Calculated properties

[HSE06] GaAlSb2 (No. 115), Ba-on-Al substitution, alloy with ordered site occupancies (remark: not checked against measurements): highest stable charge state = 1 e, lowest thermodynamically stable charge state = -1 e